Calculated properties

r2SCAN run on BiBrCaSe₂ (space group C2/m), +1.5% biaxial strain in the (001) plane finished: lattice constant a = 14.15 Å, lattice constant b = 4.239 Å, lattice constant c = 10.47 Å, density = 5.150 g/cm³, mean distance to the nearest neighbour = 2.812 Å, shortest distance from Se to its first shell of neighbours = 2.712 Å